- Ni2Fe (No. 63): DFT (LDA) (remark: doubtful: it includes the strain energy of another functional's geometry) energy relative to the I4/mmm order -11.22 meV/atom